At the G0W0 from r2SCAN (with r2SCAN's spin-orbit coupling added) level, HgP in R-3m shows a calculated least direct gap by G0W0 with spin-orbit coupling of 1.26 eV and a calculated excess of the least direct gap over the band gap by G0W0 with spin-orbit coupling of 0.52 eV.

At the G0W0 from r2SCAN (with r2SCAN's spin-orbit coupling added) level, Li2Ga2TeSe3 in No. 5 shows a calculated least direct gap by G0W0 with spin-orbit coupling of 3.36 eV and a calculated excess of the least direct gap over the band gap by G0W0 with spin-orbit coupling of 0.00 eV.

According to G0W0 from r2SCAN (with r2SCAN's spin-orbit coupling added), AgIn5Se8 in P-42m has a calculated least direct gap by G0W0 with spin-orbit coupling of 1.37 eV and a calculated excess of the least direct gap over the band gap by G0W0 with spin-orbit coupling of 0.02 eV.

At the G0W0 from r2SCAN (with r2SCAN's spin-orbit coupling added) level, Bi2PdO4 in No. 130 shows a calculated least direct gap by G0W0 with spin-orbit coupling of 1.85 eV and a calculated excess of the least direct gap over the band gap by G0W0 with spin-orbit coupling of 0.64 eV.

According to G0W0 from r2SCAN (with r2SCAN's spin-orbit coupling added), Cs5P2I in No. 140 has a calculated least direct gap by G0W0 with spin-orbit coupling of 1.32 eV and a calculated excess of the least direct gap over the band gap by G0W0 with spin-orbit coupling of 0.27 eV.

According to G0W0 from r2SCAN (with r2SCAN's spin-orbit coupling added), Ba3(BO3)As in No. 194 has a calculated least direct gap by G0W0 with spin-orbit coupling of 3.01 eV and a calculated excess of the least direct gap over the band gap by G0W0 with spin-orbit coupling of 0.09 eV.

At the G0W0 from r2SCAN (with r2SCAN's spin-orbit coupling added) level, LiLa4AuO8 in Cmmm shows a calculated least direct gap by G0W0 with spin-orbit coupling of 3.79 eV and a calculated excess of the least direct gap over the band gap by G0W0 with spin-orbit coupling of 0.00 eV.

At the G0W0 from r2SCAN level, epsilon-vanadyl phosphate in No. 9 shows a calculated least direct gap by G0W0 with spin-orbit coupling of 3.76 eV and a calculated excess of the least direct gap over the band gap by G0W0 with spin-orbit coupling of 0.03 eV.